DFT results

MgZnGa2Al2O8 [Imm2], neutral magnesium on the gallium site, 28-atom cell, μ_i = μ_i(pure element) | DFT-PBEsol | formation energy 0.56 eV
GaAl2As3 [Pmn21], (100) surface, 6.0 Å film | HISS | theoretical lowest direct bandgap 1.522 eV
InGa3 [I4/mmm], (100) surface plane, 4.1 Å thick film | DFT-PBEsol | surface formation energy 0.68 J m-2
4H-zinc monosulfide, tungsten on the zinc site (site 1 of 2), 1/16 substitution | DD-RSH-CAM | theoretical largest eigenvalue gap in the neighborhood of the Fermi level 2.198 eV | theoretical E_gap (HOMO-LUMO) 1.461 eV; vs experimental value: undoped ZnS (4H, P63mc): band gap = 3.85 eV
Pd3Si4 [C2/m] | DFT-PBEsol | V/N 15.5 Å3/atom
Sc8Te [P-62m], (10-10) surface plane, 7.2 Å thick film | DFT-HSE06 | workfunction 3.41 eV
Al5NP3As [Imm2] | DFT-PBEsol | a 3.764 Å | b 3.769 Å | c lattice constant 25.83 Å | ρ_calc 2.871 g/cm3 | average nearest-neighbor distance ⟨d_NN⟩ 2.257 Å | shortest interatomic distance 2.030 Å
Pd5Ni [P4/mmm], (101) surface plane, 10.6 Å thick film | DFT (LDA) | N(E) within ~0.2 eV of E_F 1.991 states/eV per atom | near-E_F spin polarization -35.88 % | maximum atom-resolved spin moment 0.904 μ_B
Rb2KCoH6 [Fm-3m] | r²SCAN+rVV10 (remark: doubtful: it includes the strain energy of another functional's geometry) | E_form -0.31 eV/atom
RuRhNi3 [Cm] | DFT-r2SCAN | ρ_calc 10.71 g/cm3 | average nearest-neighbor distance ⟨d_NN⟩ 2.510 Å | a 7.996 Å | b 3.591 Å | c lattice constant 5.684 Å | lattice parameter β (conventional cell) 133.8 degrees
Sr3MgIn [C2/c], cadmium on the indium site, 1/6 substitution | DFT-PBEsol | a 5.774 Å | b 22.10 Å | c lattice constant 5.770 Å | average distance from the impurity site to the 8 nearest atoms 3.498 Å | relative change in mean atomic volume 0.084 %
Ca2Ru3CoB4 [P-4m2], nitrogen on the boron site (next to 4 Ru), 1/16 substitution | optB88-vdW | N(E) within ~0.4 eV of E_F 0.466 states/eV per atom
Mg5Sc4 [I4/mmm], (110) surface plane, 13.3 Å thick film | DFT-r2SCAN | surface formation energy 1.30 J m-2
Zr3O [P6_322], rhenium on the zirconium site, 1/18 substitution | TM | N(E) within ~0.4 eV of E_F 0.661 states/eV per atom
Ti2VO5 [C2/c] | DFT-r2SCAN | maximum atom-resolved spin moment 1.990 μ_B
Ag16Al15Sn [R3m] | r²SCAN+D3(BJ) (remark: doubtful) | N(E) within ~0.4 eV of E_F 0.258 states/eV per atom